DFT results

[r2SCAN+rVV10] Cmcm CaTi2O4(001) on P-4m2 Si3Ge(210) [diamond structure (310)]: minimum interfacial distance = 1.79 angstrom, interface dipole Δ = -1.97 eV